Calculations on molybdenum on the zinc site in wurtzite ZnO (charge +2, spin 1, about C3v symmetry, nucleus: Zn with 4 O at 1.92 to 2.13 Å, 3.05 Å from the atom with the most spin, mean of 3 alike) with HSE06 yield a ⁶⁷Zn quadrupolar coupling constant C_Q of 33.5 MHz, a quadrupole asymmetry parameter of 0.18, an atomic spin population (Voronoi partitioning) of 0.007 electrons, a l = 0 projected spin population in the atom's PAW sphere of 0.004 electrons, a local p-channel spin population (PAW-sphere projection) of 0.001 electrons and a d contribution to the site's PAW-sphere spin magnetisation of 0.002 electrons.